- LaCu3S3 (R-3): HSE06+D3 volume 18.1 Å³ per atom
- Ga4Hf3O12 (C2/m): HSE06 hybrid DFT calculated band gap 5.06 eV